Relaxed structures from a DFT study of these cases:
- HfCl4 adsorbed on a full inhibitor layer of (tert-butyl)(dimethylamino)dimethylsilane (bound by SiMe2(tBu)(NMe2) → SiC8H20N* + ½ H2; 2.0 per nm²) on bare W(110)
- the reaction [C8H20NSi]* + HfCl4 → Cl* + [C8H20NSi]HfCl3* at a full inhibitor layer of (tert-butyl)(dimethylamino)dimethylsilane (bound by SiMe2(tBu)(NMe2) → SiC8H20N* + ½ H2; 2.0 per nm²) on bare W(110)
- the reaction HfCl4 → HfCl3* + Cl* at a full inhibitor layer of (tert-butyl)(dimethylamino)dimethylsilane (bound by SiMe2(tBu)(NMe2) → SiC8H20N* + ½ H2; 2.0 per nm²) on bare W(110)
- HfCl4 adsorbed on a full inhibitor layer of (tert-butyl)(dimethylamino)dimethylsilane (bound by SiMe2(tBu)(NMe2) → SiC8H20N* + ½ H2; 2.0 per nm²), less one molecule per cell, on bare W(110)
- the reaction HfCl4 → HfCl3* + Cl* at a full inhibitor layer of (tert-butyl)(dimethylamino)dimethylsilane (bound by SiMe2(tBu)(NMe2) → SiC8H20N* + ½ H2; 2.0 per nm²), less one molecule per cell, on bare W(110)

They can include metastable forms and reference structures, such as a clean host or a free molecule. Learned potentials proposed many of the starting structures, and made any amorphous part.

A slab (C24Cl4H60HfN3Si3W84), relaxed in r2SCAN+rVV10 with the first 42 atoms held:
179
Lattice="12.9382 0 0 -5.9863 11.47 0 0 0 30" pbc="T T F"
W 3.862 0.273 6
W 11.586 0.819 6
W 6.373 1.365 6
W 1.159 1.912 6
W 8.883 2.458 6
W 3.669 3.004 6
W -1.545 3.55 6
W 6.179 4.096 6
W 0.965 4.643 6
W 8.69 5.189 6
W 3.476 5.735 6
W -1.738 6.281 6
W 5.986 6.827 6
W 0.772 7.374 6
W 8.497 7.92 6
W 3.283 8.466 6
W -1.931 9.012 6
W 5.793 9.558 6
W 0.579 10.104 6
W -4.635 10.651 6
W 3.09 11.197 6
W 0 0 8.235
W 7.724 0.546 8.235
W 2.51 1.092 8.235
W 10.235 1.639 8.235
W 5.021 2.185 8.235
W -0.193 2.731 8.235
W 7.531 3.277 8.235
W 2.317 3.823 8.235
W 10.042 4.37 8.235
W 4.828 4.916 8.235
W -0.386 5.462 8.235
W 7.338 6.008 8.235
W 2.124 6.554 8.235
W -3.09 7.101 8.235
W 4.635 7.647 8.235
W -0.579 8.193 8.235
W 7.145 8.739 8.235
W 1.931 9.285 8.235
W -3.283 9.832 8.235
W 4.441 10.378 8.235
W -0.772 10.924 8.235
W 0.579 10.106 10.444
W 3.85 0.278 10.482
W 11.582 0.804 10.46
W 6.368 1.357 10.467
W 1.153 1.926 10.467
W 8.896 2.456 10.454
W 3.667 3 10.481
W -1.546 3.565 10.472
W 6.192 4.086 10.455
W 0.97 4.655 10.489
W 8.68 5.193 10.46
W 3.469 5.739 10.484
W -1.747 6.274 10.484
W 5.977 6.826 10.49
W 0.764 7.365 10.465
W 8.507 7.928 10.473
W 3.282 8.464 10.483
W -1.928 9.023 10.481
W 5.78 9.539 10.5
W -4.632 10.644 10.492
W 3.09 11.192 10.455
W 12.905 0.015 12.596
W 7.732 0.567 12.608
W 10.201 1.631 12.576
W 4.991 2.115 12.635
W -0.233 2.724 12.59
W 7.548 3.25 12.617
W 7.41 6.027 12.59
W -0.593 8.197 12.577
W 1.977 9.304 12.564
W 2.549 1.041 12.714
W 2.342 3.799 12.708
W 10.091 4.352 12.701
W 4.85 4.872 12.661
W -0.434 5.467 12.676
W 2.08 6.598 12.704
W -3.098 7.134 12.656
W 7.106 8.707 12.688
W -3.347 9.853 12.693
W 4.441 10.381 12.745
W -0.727 10.903 12.669
W 4.629 7.61 12.806
H 12.506 0.712 14.52
Cl 6.67 4.694 14.527
H 4.729 2.767 14.605
C -1.512 4.264 14.594
H 6.858 8.474 14.715
C -3.292 11.432 14.717
H -0.926 3.323 14.781
C 5.787 8.031 14.756
H -0.031 8.766 14.815
H -3.354 10.301 14.825
H 7.112 0.713 14.899
H -0.788 5.065 14.896
H -3.441 7.416 14.926
Hf 3.449 5.488 14.984
H 1.567 10.455 15.023
H 7.139 10.497 14.979
N -0.491 10.808 15.011
H 10.372 1.275 15.148
N 5.027 10.755 15.073
Cl 2.048 3.447 15.207
Cl 1.288 6.614 15.163
H 6.028 7.079 15.245
C 6.398 11.27 15.186
H 1.798 0.276 15.259
H 8.692 2.591 15.379
H -1.801 6.844 15.389
H -1.685 9.115 15.392
C 0.869 11.218 15.372
H 9.113 0.087 15.5
C 4.96 2.141 15.503
C -0.649 9.42 15.462
C 10.156 0.321 15.65
H 2.584 8.861 15.622
Si 4.224 0.442 15.674
H 6.034 2.161 15.675
C -2.808 7.006 15.769
Si 5.004 9.188 15.995
H 12.582 0.223 16.176
Si 10.339 4.291 16.195
H 4.518 2.773 16.276
C 8.969 3.012 16.348
N 9.569 5.828 16.337
H 7.606 6.557 16.52
H -2.768 7.821 16.506
C 3.242 8.865 16.487
H -0.278 9.276 16.484
H 0.998 11.339 16.456
H 10.356 0.459 16.716
H 8.075 3.493 16.747
H 7.883 8.779 16.757
H -0.096 2.592 16.852
H 9.231 2.206 17.033
H 0.339 5.073 17.018
H 3.144 7.896 16.98
C 8.398 6.109 17.133
Cl 4.408 5.217 17.187
H 2.897 9.62 17.199
H -5.147 10.458 17.278
H 1.878 0.874 17.418
H -2.992 9.808 17.436
C 7.477 9.445 17.522
C 3.998 0.285 17.587
H 7.988 5.211 17.591
H 11.471 1.895 17.738
H 2.968 2.233 17.684
C -0.747 2.714 17.723
C -1.458 4.065 17.723
H -0.858 6.17 17.726
C 5.96 9.324 17.674
C -0.41 5.174 17.803
C 2.793 1.183 17.93
H 8.63 6.816 17.942
H 6.006 7.136 17.892
H 5.475 1.837 18.107
H -1.378 9.729 18.143
C -2.285 10.333 18.077
H 5.789 11.448 18.207
H 6.081 0.18 18.276
C 5.2 0.817 18.384
C 5.681 8.018 18.438
H 7.961 9.186 18.47
H -0.117 2.61 18.616
C 5.484 10.469 18.577
H 4.625 7.887 18.674
H 4.4 10.475 18.722
H 0.118 5.124 18.763
H 2.598 1.128 19.007
H 9.8 3.398 18.981
C 10.589 4.155 18.972
H 10.119 5.136 19.059
H -2.721 10.369 19.083
H 6.23 8.043 19.386
H 4.947 0.828 19.452
H 5.94 10.355 19.569
H -1.739 4.003 19.87

A slab (C24H60N3Si3W84), relaxed in r2SCAN+rVV10 with the first 42 atoms held:
174
Lattice="12.9382 0 0 -5.9863 11.47 0 0 0 27.5" pbc="T T F"
W 3.862 0.273 6
W 11.586 0.819 6
W 6.373 1.365 6
W 1.159 1.912 6
W 8.883 2.458 6
W 3.669 3.004 6
W -1.545 3.55 6
W 6.179 4.096 6
W 0.965 4.643 6
W 8.69 5.189 6
W 3.476 5.735 6
W -1.738 6.281 6
W 5.986 6.827 6
W 0.772 7.374 6
W 8.497 7.92 6
W 3.283 8.466 6
W -1.931 9.012 6
W 5.793 9.558 6
W 0.579 10.104 6
W -4.635 10.651 6
W 3.09 11.197 6
W 0 0 8.235
W 7.724 0.546 8.235
W 2.51 1.092 8.235
W 10.235 1.639 8.235
W 5.021 2.185 8.235
W -0.193 2.731 8.235
W 7.531 3.277 8.235
W 2.317 3.823 8.235
W 10.042 4.37 8.235
W 4.828 4.916 8.235
W -0.386 5.462 8.235
W 7.338 6.008 8.235
W 2.124 6.554 8.235
W -3.09 7.101 8.235
W 4.635 7.647 8.235
W -0.579 8.193 8.235
W 7.145 8.739 8.235
W 1.931 9.285 8.235
W -3.283 9.832 8.235
W 4.441 10.378 8.235
W -0.772 10.924 8.235
W 6.187 4.088 10.445
W 3.86 0.264 10.477
W 11.597 0.841 10.482
W 6.369 1.359 10.468
W 1.164 1.903 10.495
W 8.89 2.469 10.471
W 3.663 3.004 10.487
W -1.535 3.555 10.494
W 0.964 4.637 10.504
W 8.685 5.189 10.462
W 3.476 5.752 10.478
W -1.75 6.265 10.475
W 5.977 6.826 10.468
W 0.757 7.365 10.459
W 8.505 7.928 10.456
W 3.276 8.46 10.485
W -1.919 9.004 10.452
W 5.787 9.562 10.481
W 0.586 10.101 10.468
W -4.633 10.665 10.47
W 3.092 11.198 10.466
W 7.749 0.545 12.609
W 10.243 1.651 12.622
W 5.02 2.151 12.627
W 7.489 3.267 12.613
W 4.828 4.93 12.631
W 7.287 6.036 12.569
W -3.113 7.135 12.618
W -0.56 8.155 12.589
W 7.121 8.717 12.596
W 1.945 9.263 12.612
W -3.305 9.828 12.62
W 4.455 10.4 12.621
W 0.026 0.015 12.679
W 2.542 1.093 12.717
W 2.326 3.797 12.658
W 9.967 4.375 12.693
W -0.376 5.454 12.691
W 2.161 6.531 12.675
W -0.74 10.912 12.652
W -0.23 2.796 12.779
W 4.649 7.715 12.777
C 3.153 5.3 14.381
C -4.094 11.231 14.416
H 4.268 4.978 14.545
H -3.86 10.09 14.502
C -0.392 4.058 14.748
H -0.311 10.974 14.74
H -5.214 11.193 14.672
H -0.451 5.201 14.762
H 7.546 4.327 14.904
H 2.637 4.431 14.863
H 8.836 6.388 14.859
H 10.102 1.364 15.095
H 8.363 2.757 15.141
N 9.654 4.447 15.066
N 4.634 7.779 15.147
H 6.722 8.05 15.23
H 0.547 3.899 15.291
H 6.205 6.366 15.343
H 1.568 8.512 15.299
H 3.448 9.547 15.318
H -1.497 9.716 15.293
H 5.193 9.807 15.282
C 8.37 3.81 15.432
H -2.397 6.361 15.364
C 9.578 5.861 15.489
C -0.892 10.559 15.626
Si 3.266 6.689 15.674
C 5.967 7.381 15.661
C 4.401 9.154 15.666
H 5.545 1.79 15.775
Si -1.861 3.602 15.819
C 10.683 1.775 15.935
H 2.647 2.632 15.933
H 11.608 1.193 15.961
H 0.855 7.07 15.954
C 1.736 7.712 16.023
Si 2.607 0.211 16.124
H -4.02 8.677 16.121
N 4.331 0.113 16.257
H 1.032 2.05 16.312
H -0.081 10.183 16.266
H 8.161 3.884 16.505
H 4.533 4.046 16.511
H 9.249 5.955 16.529
H 6.876 10.272 16.476
C 5.156 1.238 16.649
C 2.089 1.933 16.558
H 10.109 1.552 16.84
H 6.02 7.464 16.75
H 4.434 9.171 16.764
H 1.908 4.601 17.032
H 1.775 8.145 17.028
H 5.744 5.174 17.116
C -3.685 9.01 17.109
H 6.02 0.88 17.224
H -0.348 5.826 17.161
H -2.6 8.881 17.155
H 4.598 1.928 17.277
C 4.745 4.774 17.297
C 3.676 5.869 17.379
C -4.098 10.456 17.412
C 7.314 10.545 17.438
H 2.238 2.187 17.608
H 0.018 0.082 17.691
C -1.688 4.173 17.67
H -1.953 6.356 17.657
C 2.355 5.218 17.815
C -1.178 5.611 17.834
H 0.331 3.35 17.861
H -4.128 8.333 17.853
H 1.621 5.966 18.111
H 4.782 4.227 18.248
H 9.182 4.733 18.185
H 6.902 9.86 18.192
H -0.939 2.19 18.262
C -0.65 3.242 18.318
H 9.533 3.016 18.42
H 5.044 7.296 18.364
C 9.955 4.022 18.483
C 4.052 6.862 18.49
H 3.334 7.681 18.574
H 2.529 4.567 18.68
C -3.553 10.836 18.795
H -2.46 10.825 18.811
H -0.816 5.761 18.859
H 2.097 0.359 19.105
H -0.545 3.499 19.379
H 10.173 4.215 19.541
H 4.054 6.336 19.453
H -3.908 10.121 19.547

A slab (C24Cl4H60HfN3Si3W84), relaxed in r2SCAN+rVV10 with the first 42 atoms held:
179
Lattice="12.9382 0 0 -5.9863 11.47 0 0 0 30" pbc="T T F"
W 3.862 0.273 6
W 11.586 0.819 6
W 6.373 1.365 6
W 1.159 1.912 6
W 8.883 2.458 6
W 3.669 3.004 6
W -1.545 3.55 6
W 6.179 4.096 6
W 0.965 4.643 6
W 8.69 5.189 6
W 3.476 5.735 6
W -1.738 6.281 6
W 5.986 6.827 6
W 0.772 7.374 6
W 8.497 7.92 6
W 3.283 8.466 6
W -1.931 9.012 6
W 5.793 9.558 6
W 0.579 10.104 6
W -4.635 10.651 6
W 3.09 11.197 6
W 0 0 8.235
W 7.724 0.546 8.235
W 2.51 1.092 8.235
W 10.235 1.639 8.235
W 5.021 2.185 8.235
W -0.193 2.731 8.235
W 7.531 3.277 8.235
W 2.317 3.823 8.235
W 10.042 4.37 8.235
W 4.828 4.916 8.235
W -0.386 5.462 8.235
W 7.338 6.008 8.235
W 2.124 6.554 8.235
W -3.09 7.101 8.235
W 4.635 7.647 8.235
W -0.579 8.193 8.235
W 7.145 8.739 8.235
W 1.931 9.285 8.235
W -3.283 9.832 8.235
W 4.441 10.378 8.235
W -0.772 10.924 8.235
W 0.752 7.374 10.443
W 3.862 0.259 10.475
W 11.602 0.84 10.483
W 6.373 1.364 10.458
W 1.162 1.906 10.484
W 8.884 2.45 10.484
W 3.665 2.999 10.481
W -1.541 3.554 10.487
W 6.183 4.088 10.45
W 0.955 4.639 10.48
W 8.686 5.188 10.46
W 3.486 5.75 10.477
W -1.758 6.271 10.479
W 5.963 6.82 10.487
W 8.499 7.929 10.471
W 3.283 8.448 10.495
W -1.926 8.999 10.454
W 5.787 9.548 10.49
W 0.6 10.12 10.474
W -4.628 10.663 10.475
W 3.096 11.196 10.472
W 10.258 1.662 12.604
W 5.001 2.172 12.628
W 7.481 3.291 12.59
W 2.304 3.744 12.592
W 7.296 6.02 12.58
W 2.137 6.548 12.639
W -3.106 7.121 12.63
W -0.562 8.182 12.599
W 7.143 8.707 12.599
W 1.945 9.271 12.594
W 4.463 10.384 12.602
W -0.763 10.927 12.589
W 0.03 0.01 12.65
W 2.548 1.069 12.73
W 9.983 4.364 12.703
W 4.812 4.93 12.675
W -0.343 5.468 12.654
W -3.29 9.833 12.657
W 7.749 0.543 12.765
W -0.234 2.788 12.772
W 4.607 7.641 12.882
C 3.621 6.116 14.402
H 2.485 5.864 14.498
C -3.969 11.269 14.545
H 4.076 5.088 14.635
H -3.673 10.153 14.621
C -0.231 4.145 14.69
H -0.229 5.295 14.672
H 8.98 6.519 14.717
H -5.089 11.204 14.741
H 5.359 10.489 14.95
H 7.067 8.866 14.986
H -0.562 10.912 14.969
H 4.531 2.013 15.065
H 7.723 4.489 15.087
N 9.833 4.615 15.086
Cl 7.99 0.472 15.18
H 0.732 3.984 15.191
H -2.216 6.549 15.162
N 5.015 8.422 15.204
H 3.648 10.039 15.19
H 10.371 1.591 15.388
H 8.55 2.942 15.373
C 9.767 6.061 15.365
H 6.7 7.163 15.362
H 1.897 8.722 15.449
C 4.669 9.821 15.498
C 8.576 4.009 15.589
C 6.413 8.189 15.574
H 6.052 1.648 15.904
H 2.443 2.768 15.874
Si -1.647 3.857 15.872
Si 3.851 7.24 15.863
C -0.857 10.752 16.017
C 4.972 1.743 16.055
H -1.446 9.841 16.104
C 10.926 2.059 16.204
Si 2.554 0.363 16.253
H 11.863 1.506 16.283
H 5.591 4.812 16.274
C 2.293 8.168 16.306
H -3.941 8.853 16.339
H 9.46 6.27 16.396
N 4.379 0.452 16.541
H 0.929 2.141 16.481
H 0.11 10.607 16.538
C 2.009 2.086 16.608
H 1.51 7.477 16.619
H 6.594 8.418 16.63
H 4.758 10.057 16.566
H 6.882 10.723 16.613
H 4.718 2.556 16.747
H 8.464 4.155 16.67
H 0.009 6.188 16.781
H 2.962 4.734 16.936
H 10.35 1.903 17.12
H 6.584 5.978 17.144
H 2.466 8.875 17.123
C 5.66 5.4 17.195
H -1.551 6.852 17.26
C 4.431 6.293 17.419
C -3.746 9.18 17.364
C -0.791 6.116 17.521
H 2.259 2.417 17.617
C -1.341 4.685 17.605
H -2.694 8.98 17.585
C -4.096 10.655 17.608
C -5.618 10.857 17.6
H 0.701 3.944 17.796
C 3.241 5.384 17.772
H 0.102 0.386 17.951
H 5.766 4.7 18.034
H -4.333 8.541 18.038
H 2.356 5.955 18.059
H 9.561 5.319 18.167
C -0.255 3.854 18.307
H 6.845 10.138 18.278
Hf 5.536 0.638 18.381
Cl 7.656 1.583 18.383
H -0.513 2.794 18.38
H 5.54 7.896 18.425
C 10.362 4.665 18.517
H -0.374 6.413 18.491
H 9.946 3.661 18.63
H 3.505 4.737 18.616
C 4.692 7.23 18.605
H 3.822 7.847 18.838
C -3.619 11.036 19.007
H -2.549 10.846 19.156
H 2.153 0.604 19.259
H -0.116 4.229 19.328
Cl -0.058 10.044 19.394
H -2.294 5.014 19.518
H 4.926 6.641 19.5
Cl 4.442 2.163 19.752
H -4.114 10.403 19.754

A slab (C24Cl4H60HfN3Si3W84), relaxed in r2SCAN+rVV10 with the first 42 atoms held:
179
Lattice="12.9382 0 0 -5.9863 11.47 0 0 0 30" pbc="T T F"
W 3.862 0.273 6
W 11.586 0.819 6
W 6.373 1.365 6
W 1.159 1.912 6
W 8.883 2.458 6
W 3.669 3.004 6
W -1.545 3.55 6
W 6.179 4.096 6
W 0.965 4.643 6
W 8.69 5.189 6
W 3.476 5.735 6
W -1.738 6.281 6
W 5.986 6.827 6
W 0.772 7.374 6
W 8.497 7.92 6
W 3.283 8.466 6
W -1.931 9.012 6
W 5.793 9.558 6
W 0.579 10.104 6
W -4.635 10.651 6
W 3.09 11.197 6
W 0 0 8.235
W 7.724 0.546 8.235
W 2.51 1.092 8.235
W 10.235 1.639 8.235
W 5.021 2.185 8.235
W -0.193 2.731 8.235
W 7.531 3.277 8.235
W 2.317 3.823 8.235
W 10.042 4.37 8.235
W 4.828 4.916 8.235
W -0.386 5.462 8.235
W 7.338 6.008 8.235
W 2.124 6.554 8.235
W -3.09 7.101 8.235
W 4.635 7.647 8.235
W -0.579 8.193 8.235
W 7.145 8.739 8.235
W 1.931 9.285 8.235
W -3.283 9.832 8.235
W 4.441 10.378 8.235
W -0.772 10.924 8.235
W 6.188 4.091 10.441
W -1.923 8.996 10.439
W 3.858 0.261 10.478
W 11.602 0.843 10.477
W 6.372 1.372 10.453
W 1.167 1.904 10.491
W 8.889 2.464 10.471
W 3.659 3.003 10.485
W -1.534 3.556 10.495
W 0.961 4.64 10.506
W 8.688 5.189 10.46
W 3.472 5.753 10.48
W -1.748 6.263 10.479
W 5.976 6.823 10.47
W 0.764 7.374 10.47
W 8.502 7.929 10.456
W 3.273 8.452 10.491
W 5.782 9.557 10.484
W 0.592 10.105 10.472
W -4.635 10.663 10.473
W 3.089 11.197 10.473
W 7.76 0.584 12.643
W 10.26 1.65 12.621
W 5.008 2.151 12.616
W 7.49 3.262 12.609
W 4.829 4.921 12.624
W 7.293 6.029 12.572
W -3.109 7.13 12.613
W -0.574 8.174 12.598
W 7.128 8.709 12.601
W -3.304 9.823 12.637
W 4.494 10.386 12.59
W -0.792 10.919 12.576
W 0.031 0.016 12.674
W 2.536 1.086 12.742
W 2.321 3.787 12.655
W 9.968 4.377 12.697
W -0.375 5.459 12.697
W 2.16 6.541 12.694
W 1.906 9.261 12.67
W -0.226 2.794 12.779
W 4.655 7.697 12.779
C 3.147 5.241 14.366
H 4.266 4.902 14.515
H -3.824 10.033 14.536
C -4.046 11.181 14.498
H -5.176 11.137 14.687
C -0.391 4.034 14.76
H 2.631 4.345 14.811
H -0.44 5.176 14.779
Cl 1.81 10.809 14.787
H 7.547 4.326 14.908
H 8.848 6.386 14.892
H -1.066 9.927 14.929
H 5.187 0.956 14.996
H 10.037 1.383 15.028
H 8.355 2.755 15.139
N 9.654 4.439 15.079
N 4.674 7.617 15.181
H 6.764 7.838 15.213
H 0.546 3.863 15.304
H 6.215 6.161 15.27
H 5.22 9.646 15.305
C 8.366 3.805 15.438
H -2.385 6.341 15.386
H 1.56 8.3 15.412
C 9.587 5.849 15.516
H 3.5 9.352 15.536
C 6.008 7.167 15.638
Si 3.305 6.545 15.725
Si 11.068 3.57 15.814
C 4.487 8.971 15.758
H 11.558 1.151 15.851
C 10.646 1.748 15.873
H 2.811 2.468 15.924
C -1.171 9.937 16.038
C 5.174 0.878 16.109
H 0.921 6.845 16.125
C 1.774 7.527 16.146
Si 2.492 0.079 16.251
H -4.316 8.636 16.296
H -1.826 9.117 16.323
H 6.231 0.682 16.371
H 4.589 3.902 16.402
H -0.137 9.739 16.398
H 6.679 10.509 16.357
H 4.838 1.813 16.548
H 1.204 2.085 16.485
H 8.156 3.874 16.512
C 2.261 1.862 16.647
H 9.264 5.933 16.56
N -1.69 11.23 16.551
H 6.089 7.197 16.728
H 10.079 1.49 16.774
H 4.634 8.956 16.846
H 1.935 4.458 17.065
H 5.807 4.959 17.101
H 1.848 7.971 17.144
C 4.802 4.561 17.248
H -0.285 5.706 17.261
C -4.199 8.948 17.338
C 3.75 5.668 17.392
C 7.04 10.768 17.352
H -0.128 0.352 17.53
C -4.407 10.458 17.528
H 2.533 2.149 17.663
C -1.702 4.096 17.681
H -1.898 6.287 17.666
H -3.219 8.62 17.691
H 0.291 3.204 17.872
C 2.429 5.03 17.854
C -1.159 5.516 17.884
H 7.996 8.401 17.931
H 6.456 10.187 18.077
H 4.824 3.946 18.156
H 9.181 4.698 18.197
H 1.726 5.785 18.206
H -1.031 2.093 18.272
C -0.695 3.131 18.326
Cl 1.847 11.11 18.288
H 9.478 2.964 18.375
H 5.167 7.049 18.374
Hf -0.482 11.004 18.353
C 9.929 3.955 18.477
C 4.173 6.624 18.519
H 3.469 7.451 18.643
H 2.618 4.343 18.688
H -0.852 5.653 18.928
C -4.034 10.841 18.962
H 1.792 0.431 19.167
H -2.998 10.6 19.215
H -0.58 3.381 19.388
Cl -0.837 8.963 19.412
H 10.141 4.105 19.543
H 4.195 6.074 19.468
Cl 4.882 1.338 19.673
H -4.645 10.267 19.668

A slab (C24H60N3Si3W84), relaxed in r2SCAN+rVV10 with the first 42 atoms held:
174
Lattice="12.9382 0 0 -5.9863 11.47 0 0 0 27.5" pbc="T T F"
W 3.862 0.273 6
W 11.586 0.819 6
W 6.373 1.365 6
W 1.159 1.912 6
W 8.883 2.458 6
W 3.669 3.004 6
W -1.545 3.55 6
W 6.179 4.096 6
W 0.965 4.643 6
W 8.69 5.189 6
W 3.476 5.735 6
W -1.738 6.281 6
W 5.986 6.827 6
W 0.772 7.374 6
W 8.497 7.92 6
W 3.283 8.466 6
W -1.931 9.012 6
W 5.793 9.558 6
W 0.579 10.104 6
W -4.635 10.651 6
W 3.09 11.197 6
W 0 0 8.235
W 7.724 0.546 8.235
W 2.51 1.092 8.235
W 10.235 1.639 8.235
W 5.021 2.185 8.235
W -0.193 2.731 8.235
W 7.531 3.277 8.235
W 2.317 3.823 8.235
W 10.042 4.37 8.235
W 4.828 4.916 8.235
W -0.386 5.462 8.235
W 7.338 6.008 8.235
W 2.124 6.554 8.235
W -3.09 7.101 8.235
W 4.635 7.647 8.235
W -0.579 8.193 8.235
W 7.145 8.739 8.235
W 1.931 9.285 8.235
W -3.283 9.832 8.235
W 4.441 10.378 8.235
W -0.772 10.924 8.235
W 6.187 4.088 10.445
W 3.861 0.263 10.477
W 11.597 0.84 10.482
W 6.368 1.359 10.469
W 1.164 1.903 10.494
W 8.89 2.469 10.472
W 3.662 3.004 10.486
W -1.535 3.555 10.494
W 0.963 4.636 10.504
W 8.685 5.189 10.462
W 3.475 5.752 10.477
W -1.75 6.265 10.475
W 5.978 6.826 10.468
W 0.757 7.365 10.459
W 8.504 7.928 10.457
W 3.276 8.46 10.485
W -1.919 9.004 10.451
W 5.787 9.562 10.481
W 0.586 10.101 10.468
W -4.634 10.665 10.471
W 3.092 11.198 10.465
W 7.748 0.545 12.609
W 10.244 1.65 12.623
W 5.019 2.152 12.626
W 7.49 3.268 12.612
W 4.828 4.931 12.63
W 7.287 6.035 12.569
W -3.112 7.136 12.62
W -0.561 8.157 12.589
W 7.12 8.716 12.597
W 1.943 9.264 12.611
W -3.305 9.828 12.62
W 4.455 10.4 12.621
W 0.027 0.015 12.68
W 2.543 1.095 12.717
W 2.326 3.798 12.658
W 9.968 4.375 12.693
W -0.375 5.455 12.691
W 2.159 6.531 12.675
W -0.74 10.912 12.655
W -0.23 2.796 12.779
W 4.646 7.716 12.774
C 3.156 5.303 14.382
C -4.089 11.236 14.415
H 4.27 4.98 14.545
H -3.851 10.095 14.502
C -0.388 4.059 14.748
H -0.311 10.99 14.739
H -5.209 11.198 14.671
H -0.448 5.202 14.761
H 8.849 6.397 14.849
H 7.549 4.344 14.919
H 2.638 4.435 14.864
H 10.095 1.373 15.093
H 8.359 2.769 15.136
N 9.659 4.452 15.064
N 4.624 7.796 15.144
H 6.708 8.094 15.218
H 5.151 9.836 15.247
H 0.551 3.901 15.292
H 6.212 6.404 15.344
H 1.553 8.501 15.31
H 3.411 9.546 15.313
H -1.489 9.726 15.298
C 8.374 3.82 15.436
H -2.384 6.363 15.359
C 9.589 5.868 15.482
C -0.888 10.574 15.627
Si 3.266 6.692 15.675
C 5.962 7.418 15.656
C 4.376 9.173 15.651
H 5.529 1.809 15.758
Si -1.858 3.605 15.818
C 10.68 1.779 15.934
H 2.636 2.635 15.942
H 0.852 7.045 15.946
H 11.603 1.193 15.957
C 1.725 7.696 16.027
Si 2.607 0.213 16.126
H -4.02 8.678 16.102
N 4.332 0.126 16.257
H 1.024 2.044 16.317
H -0.074 10.203 16.267
H 8.175 3.886 16.512
H 4.583 4.074 16.512
H 9.255 5.968 16.521
H 6.874 10.28 16.465
C 5.15 1.26 16.637
C 2.08 1.931 16.564
H 6.018 7.51 16.745
H 4.425 9.203 16.748
H 10.106 1.557 16.839
H 1.941 4.585 17.037
H 1.754 8.118 17.037
H 5.771 5.222 17.124
H -2.604 8.873 17.143
C -3.688 9.005 17.093
H 6.02 0.914 17.21
H -0.325 5.817 17.168
H 4.591 1.951 17.264
C 4.779 4.804 17.301
C 3.69 5.88 17.38
C -4.098 10.449 17.405
C 7.313 10.542 17.43
H 2.227 2.183 17.615
H -1.932 6.364 17.636
H 0.02 0.077 17.693
C -1.685 4.178 17.669
C 2.38 5.207 17.819
C -1.167 5.614 17.831
H -4.134 8.323 17.831
H 0.332 3.353 17.869
H 1.635 5.944 18.118
H 9.19 4.754 18.182
H 6.9 9.851 18.177
H -0.941 2.193 18.262
C -0.651 3.245 18.321
H 4.822 4.256 18.25
H 9.526 3.034 18.415
H 5.029 7.342 18.355
C 9.957 4.037 18.48
C 4.05 6.882 18.488
H 3.311 7.683 18.577
H 2.566 4.558 18.683
C -3.553 10.819 18.79
H -2.461 10.792 18.809
H -0.818 5.767 18.86
H 2.112 0.346 19.102
H -0.552 3.5 19.383
H 10.175 4.226 19.538
H 4.072 6.358 19.451
H -3.922 10.108 19.54
